Au1 Ca1 Ga1 (Pnma) by SevenNet-l3i5 (machine-learned potential) => E<sub>f</sub> -0.71 eV per atom
Mo1 S4 W1, two-dimensional (2D) nanosheet by GGA-PBEsol => E<sub>f</sub> -0.95 eV per atom